Simulation summary

Task: estimate the r2SCAN on r2SCAN+rVV10 geometries result for a surface Si atom (bonded to 3 Si, and to Si of the adsorbate; 1.1 Å below the adsorbate-free surface's top heavy atom) beside reacted SiCl2 (inserted into a surface Si-Si bond) on Si(100)-(2×1), with one H on each dimer atom (coverage 0.85 per nm²) (remark: other products may be lower).
Answer: Bader effective charge of silicon in the ground state -0.05 e and Q_Bader of Si (final state, incl. core-hole charge) -1.50 e

Task: estimate the r2SCAN on r2SCAN+rVV10 geometries result for a surface Si atom (bonded to 4 Ni and Si, and to Si of the adsorbate; 0.2 Å above the adsorbate-free surface's top heavy atom) beside intact adsorbed SiH2I2 on bare (010) surface of NiSi (space group Pnma, b < a and b < c) (coverage 0.89 per nm²) (remark: the thin slab distorts; the surface is metastable, as it has a lower form; partly dissociated, with a bond stretched by over 18%; at best metastable, as a reacted form is lower).
Answer: Bader effective charge of silicon in the ground state 0.39 e and Q_Bader of Si (final state, incl. core-hole charge) -0.68 e

Task: estimate the r2SCAN on r2SCAN+rVV10 geometries result for a surface Si atom (bonded to 4 O; 2.3 Å below the surface's top heavy atom; one of 4 alike) of silanol-terminated SiO2 (α-cristobalite, (101) face) with 4.9 single ≡Si–OH sites per nm².
Answer: Bader effective charge of silicon in the ground state 3.24 e and Q_Bader of Si (final state, incl. core-hole charge) 3.52 e

Task: estimate the r2SCAN on r2SCAN+rVV10 geometries result for a Si atom (in Cl2Si; bonded to 2 Cl, and to Co of the surface) of reacted SiCl4 (split into Cl2Si (on Co) and 2 × Cl (on Co and Si)) on clean Si-Co-Si trilayer-terminated CoSi2(111) (coverage 0.91 per nm²) (remark: other products may be lower).
Answer: Bader effective charge of silicon in the ground state 1.74 e, Q_Bader of Si (final state, incl. core-hole charge) 0.92 e and adsorbate Bader electron gain in the core-hole state (overstates charge transfer) 1.34

Q: What does r2SCAN on r2SCAN+rVV10 geometries give for a Si atom (in C3H8Si; bonded to 3 C, and to N of the surface) of reacted SiMe3Cl (split into C3H8Si (on N and Si), H (on N) and Cl (on Si)) on bare β-Si3N4(0001) (coverage 0.67 per nm²) (remark: the surface is metastable, as it has a lower form; other products may be lower)?
A: The Bader effective charge of silicon in the ground state is 2.84 e, the Q_Bader of Si (final state, incl. core-hole charge) is 2.03 e and the adsorbate Bader electron gain in the core-hole state (overstates charge transfer) is 0.38.

Task: estimate the r2SCAN on r2SCAN+rVV10 geometries result for a Si atom (in Cl2HSi; bonded to H and 2 Cl, and to Si of the surface) of reacted SiHCl3 (split into Cl2HSi (on Si and Ti) and Cl (on Ti)) on bare (001) surface of C54-TiSi2 (coverage 0.64 per nm²) (remark: the thin slab distorts; the surface is metastable, as it has a lower form; other products may be lower).
Answer: Bader effective charge of silicon in the ground state 1.53 e, Q_Bader of Si (final state, incl. core-hole charge) 0.87 e and adsorbate Bader electron gain in the core-hole state (overstates charge transfer) 0.85

Task: estimate the r2SCAN on r2SCAN+rVV10 geometries result for a Si atom (in SiH2; bonded to 2 H, and to 4 Mo of the surface) of the adsorbed product of the step SiH3* → SiH2* + H* (earlier: SiH4 dissociates at its bond to H) on adsorbate-free Mo (110) facet (coverage 0.89 per nm²) (remark: the product may have lower forms).
Answer: Bader effective charge of silicon in the ground state 0.72 e, Q_Bader of Si (final state, incl. core-hole charge) -0.10 e and adsorbate Bader electron gain in the core-hole state (overstates charge transfer) 1.20

Q: What does r2SCAN on r2SCAN+rVV10 geometries give for a Si atom (bonded to F and 3 C) of intact adsorbed SiMe3F on Ru(0001) surface with a 1/4 ML p(2×2) oxygen adlayer in hcp hollow sites (coverage 0.99 per nm²) (remark: the hole is probably overscreened in this small cell)?
A: The Q_Bader of Si (final state, incl. core-hole charge) is 2.17 e and the adsorbate Bader electron gain in the core-hole state (overstates charge transfer) is 0.30.

Task: estimate the r2SCAN result for F on C's site in 4H-SiC (P63mc) (4H polytype, charge -1, on the C site with 4 Si at 1.88 to 1.90 Å, atom: Si with 3 C at 1.85 Å and 3 Si at 2.50 to 2.52 Å, 2.5 Å from the defect).
Answer: ground-state partial charge on silicon from Bader analysis 1.93 e and change in Si Bader charge relative to the perfect crystal -0.80 e

Task: estimate the r2SCAN on r2SCAN+rVV10 geometries result for a Si atom (in C4H11NSi; bonded to H and N, and to 2 Ru and Al of the surface) of reacted SiH3(NEt2) (split into C4H11NSi (on Al and Ru) and 2 × H (on Ru)) on RuAl(110) (clean surface) (coverage 1.00 per nm²) (remark: other products may be lower).
Answer: Bader effective charge of silicon in the ground state 1.66 e, Q_Bader of Si (final state, incl. core-hole charge) 0.65 e and adsorbate Bader electron gain in the core-hole state (overstates charge transfer) 1.53

Q: What does r2SCAN on r2SCAN+rVV10 geometries give for a Si atom (in SiH3; bonded to 3 H, and to O of the surface) of reacted SiH4 (split into SiH3 (on O) and H (on Zr)) on bare m-ZrO2(-111) surface (coverage 0.75 per nm²) (remark: other products may be lower)?
A: The Bader effective charge of silicon in the ground state is 2.77 e, the Q_Bader of Si (final state, incl. core-hole charge) is 2.17 e and the adsorbate Bader electron gain in the core-hole state (overstates charge transfer) is 0.33.

Task: estimate the r2SCAN result for a phosphorus dopant on a germanium site neighboring a silicon-site vacancy in zinc blende SiGe (F-43m, cubic) (an ordered alloy, charge +1, atom: Si with 1 P at 2.29 Å and 3 Ge at 2.39 to 2.42 Å, 2.3 Å from the defect).
Answer: ground-state partial charge on silicon from Bader analysis 0.71 e and change in Si Bader charge relative to the perfect crystal 0.36 e

Q: What does r2SCAN give for Si_Al at the (112) APB in NiAl (Pm-3m, cubic) (with a shift of 1/2[11-1])?
A: The silicon Bader net charge at the nearest site to the fault plane is -0.23 e, the distance between silicon and its closest atom, for Si on the site nearest the fault plane is 2.317 angstrom, the net atomic charge of Si from Bader analysis, far from the fault is 0.17 e, the d_NN(Si) far from the fault is 2.401 angstrom and the relaxation volume at a bulk-like site far from the fault plane is -2.0 Å3.

Q: What does r2SCAN give for an aluminum dopant on an indium site neighboring a silicon dopant on an indium site in bixbyite In2O3 (charge +1, on the In site with 6 O at 2.18 Å and the In site with 6 O at 2.13 to 2.23 Å, atom: Si with 4 O at 1.66 to 1.69 Å, part of the defect)?
A: The ground-state partial charge on silicon from Bader analysis is 3.16 e.

Task: estimate the r2SCAN result for Si substituting for Rh at the unstable stacking fault for 1/6[11-2] slip on (111) in Rh (Fm-3m, cubic).
Answer: silicon Bader net charge at the nearest site to the fault plane 0.68 e, distance between silicon and its closest atom, for Si on the site nearest the fault plane 2.572 angstrom, net atomic charge of Si from Bader analysis, far from the fault 0.66 e, d_NN(Si) far from the fault 2.655 angstrom and relaxation volume at a bulk-like site far from the fault plane -1.8 Å3

Task: estimate the r2SCAN result for a carbon dopant on a nitrogen site in Si2N2O (Cmc2_1, orthorhombic) (charge -1).
Answer: Si Bader charge averaged over 3 atoms located 1.7 Å from the center of the defect 3.05 e, O Bader charge averaged over 2 atoms located 2.8 Å from the center of the defect -1.65 e, Bader charge of one N atom 2.8 Å from the defect center -2.31 e, Bader charge of one O atom 2.9 Å from the defect center -1.64 e, N Bader charge averaged over 5 atoms located 2.9 Å from the center of the defect -2.31 e and Bader charge of one Si atom 3.1 Å from the defect center 3.12 e

Task: estimate the r2SCAN on r2SCAN+rVV10 geometries result for a Si atom (in SiH3; bonded to 3 H, and to O of the surface) of reacted SiH4 (split into SiH3 (on Al and O) and H (on Al)) on clean α-Al2O3(0001) (coverage 0.73 per nm²) (remark: other products may be lower).
Answer: Bader effective charge of silicon in the ground state 2.76 e, Q_Bader of Si (final state, incl. core-hole charge) 2.10 e and adsorbate Bader electron gain in the core-hole state (overstates charge transfer) 0.51

Task: estimate the r2SCAN result for Si substituting for Au at the unstable stacking fault for 1/6[11-2] slip on (111) in Au (Fm-3m, cubic).
Answer: silicon Bader net charge at the nearest site to the fault plane 0.61 e, distance between silicon and its closest atom, for Si on the site nearest the fault plane 2.724 angstrom, net atomic charge of Si from Bader analysis, far from the fault 0.55 e, d_NN(Si) far from the fault 2.882 angstrom and relaxation volume at a bulk-like site far from the fault plane -2.0 Å3

Q: What does r2SCAN give for interstitial silicon diffusion in TiN (Fm-3m, cubic)?
A: The Bader atomic charge of silicon in the transition-state configuration is 2.71 e, the Si magnetic moment at the saddle point is 0.0 μ_B, the relaxation volume at the saddle point is 19.9 Å3, the minimum Si-N distance at the transition state is 1.67 angstrom and the minimum Si-Ti distance at the transition state is 2.08 angstrom.